First-principles data

With PBEsol, we obtain for a neutral Al vacancy (site 2 of 2) in BeAl2Te4 (I-4) (35-atom cell) a calculated widest gap near the Fermi level of 0.909 eV and a calculated gap between filled and empty levels of 0.000 eV.

With HSE06, we obtain for Si at the As position (site 1 of 4) in Al4GaNAs4 (Cm, #8) (1 out of 20) a calculated widest gap near the Fermi level of 0.831 eV and a calculated gap between filled and empty levels of 0.000 eV.